First-principles data

alpha-quartz SiO2, Al(Si)-V(O) complex, net spin 0 μB at charge +1 and 1 μB at charge 0, in a metastable form at charge 0 by HSE (remark: one charge is never the lowest (negative U)) => mass-weighted atomic displacement between the relaxed +1 and 0 charge states 4.02 amu^½ Å, maximum displacement of any atom between the q = +1 and q = 0 geometries 0.65 Å
rearranged form of amorphous InGaZnO4 with OH, after adsorbing 6.9 HCl per nm², removal of one surface atom as ZnCl2(g), 1.16 nm² cell by r2SCAN+rVV10 (remark: not checked against measurements; a rebuilt layer, which a real surface needn't reach; an upper bound; one patch of a glass that a learned potential made) => energy of removal at the most favourable site found, using surface ligands where any are needed 2.30 eV
zircon (ZrSiO4), P(Si)-V(Si) complex, charge 0, spin 1/2, about Cs symmetry, nucleus: Zr with 8 O at 2.11 to 2.27 Å, 4.83 Å from the atom with the most spin by DD-PBE0 on HSE06 geometries (remark: the isotropic part lacks core polarization) => axial hyperfine parameter b of ⁹¹Zr (defined by A∥ = a + 2b) 0.02 MHz
a-In-Ga-O (cation ratio In:Ga = 1:2), O atom (bonded to 2 In and 1 Ga at 1.81 to 2.20 Å), defect-free, quenched sample 6 by r2SCAN with semicore states (remark: such values missed their lab check; a learned potential made the glass) => ¹⁷O quadrupole coupling C_Q (eQV_zz/h) 5.56 MHz
Y3Al5O12 garnet, Rh(Al), on the 16a site with 6 O neighbours at a mean 1.92 Å by HSE (remark: less sure for a partly filled d or f shell; the host's gap may be too narrow) => (-1/-2) CTL above the VBM 5.50 eV, (-1/-2) CTL below the CBM 0.78 eV
Ni, diffusion of the Ge(Ni)-V(Ni) complex, path: the lowest for long-range travel by GGA-PBEsol => barrier height for migration 1.23 eV
zircon-type HfSiO4, C(Hf) by DD-RSH-CAM => minimum C–O interatomic distance in charge state +4 1.27 Å, off-center distance of the C dopant, charge state +4 1.51 Å, minimum C–O interatomic distance in charge state +2 1.27 Å, off-center distance of the C dopant, charge state +2 1.47 Å, minimum C–O interatomic distance in charge state +1 1.26 Å, off-center distance of the C dopant, charge state +1 1.48 Å
a-In–Ga–Zn–O with cation ratio In:Ga:Zn = 1:4:1, O atom (bonded to 2 In and 1 Ga at 1.85 to 2.19 Å), defect-free, quenched sample 6 by LAK on r2SCAN geometries (remark: such values missed their lab check; a learned potential made the glass) => ¹⁷O quadrupole coupling C_Q (eQV_zz/h) 4.80 MHz
a-In–Ga–Zn–O with cation ratio In:Ga:Zn = 2:3:1, Ga atom (bonded to 5 O; 3.56 Å from the defect) at an O vacancy (charge +2; the missing O was bonded to 1 In, 2 Ga and 1 Zn; nearest metals Zn at 2.2 Å, Ga at 2.3 Å, Ga at 2.3 Å, In at 2.5 Å and Ga at 3.3 Å) by r²SCAN (remark: such values missed their lab check; a learned potential made the glass; includes a lasting rearrangement of the glass) => ⁷¹Ga C_Q -8.0 MHz, asymmetry η_Q of the quadrupole coupling tensor 0.30
V_O+H complex in a-InScO with In:Sc = 5:1, mean over sites by HISS (remark: a learned potential made the glass; not checked against measurements; leaves out levels buried in the valence band, so may be too shallow; some of its traps are shallow in r2SCAN, and may ionise in a larger cell) => occupied defect Kohn–Sham eigenvalue relative to the CBM, charge -1 -1.45 eV
adsorbate-free Ir (111) facet, N atom (bonded to 2 C and Zr; one of 2 alike) of intact adsorbed Zr(NEtMe)4, coverage 0.63 per nm² by r2SCAN ΔSCF on r2SCAN+rVV10 geometries (remark: not checked against measurements) => core-level N 1s binding-energy shift (relative to N bonded to 2 C and Zr in gaseous Zr(NEtMe)4, after adding the adsorbate-free surface's work function) 0.24 eV, initial-state part of the N 1s shift (relative to N bonded to 2 C and Zr in gaseous Zr(NEtMe)4, after adding the adsorbate-free surface's work function) 1.93 eV, final-state (screening) part of the N 1s shift (relative to N bonded to 2 C and Zr in gaseous Zr(NEtMe)4, after adding the adsorbate-free surface's work function) -1.69 eV
ScF3(100) surface at a six-coordinate site, reaction ScBr* + F* + HBr(g) → ScBr2* + HF(g) at a top Sc atom (originally bonded to 6 F), 1.62 nm² cell by RPBE//r2SCAN+rVV10 (remark: not checked against measurements) => reaction energy of ligand uptake 0.65 eV
alpha-AlF3, O(F) by HSE (remark: a charge may not be stable; the carriers may be the host's own; the host's gap may be too narrow; not checked against measurements) => (+2/+1) CTL above the VBM 0.28 eV, (+2/+1) CTL below the CBM 10.26 eV
(100) germanium substrate, originally bare with buckled dimers in a p(2×2) pattern, that has taken up 12.5 × 10¹⁴ Br atoms cm⁻², recoil ejection of GeBr2 from the surface, kick along the outward normal to the group GeBr2 as a whole, which has 2 Ge-Ge bonds to the surface and whose Ge lies 1.57 Å below the highest atom, 1.28 nm² cell at 0 K by HSE06 on r2SCAN geometries (remark: the same calculation in r2SCAN missed its lab check on differences between elements' cohesive energies) => ΔE for removal of neutral GeBr2 to infinity (all atoms frozen) 2.01 eV
second transition state in the aqueous cleavage of the Si-N bond of Si(CH3)(NH2)2-NHSiH3 (a cluster model of SiCN) by HF with HCl, 3 further explicit waters, etchant at 1 mol/L, its parts already together, associative path; at this point: 2 H transfers by ωB97M-V/SMD//B3LYP-D4 => Si(central)–N(leaving) Wiberg index 0.72, partial charge on the central Si from IAO population analysis 1.71 e, IAO-derived partial atomic charge on the N being displaced -1.14 e
rhombohedral LaAlO3 (space group No. 167), interstitial Pd diffusion, path: the lowest for long-range travel, charge +2 by r²SCAN (remark: rough, as the host's stress is far from linear; a rival form or path lies close; depends on the cell's size; not checked against measurements) => diffusion barrier at -1.5% volume change under isotropic (hydrostatic) strain 3.550 eV, diffusion barrier at +1.5% volume change under isotropic (hydrostatic) strain 3.371 eV